DFT results

AM05 gives SrCaTi2O6 (I-42m) (remark: doubtful) a hole mass (harmonic mean over directions) of 1.800 m_e.